Simulation summary

Cr4GeC2S (space group P-6m2)
functional: r2SCAN
partial DOS of Cr 3d states at E<sub>F</sub> per eV and Cr atom: 0.47
partial DOS of Ge 4s states at E<sub>F</sub> per eV and Ge atom: 0.031
partial DOS of Ge 4p states at E<sub>F</sub> per eV and Ge atom: 0.41
partial DOS of C 2p states at E<sub>F</sub> per eV and C atom: 0.056
partial DOS of S 3p states at E<sub>F</sub> per eV and S atom: 0.039

Ta<sub>2</sub>FePt<sub>9</sub> (space group P4/mmm)
functional: r2SCAN
V/N: 15.4 A^3/atom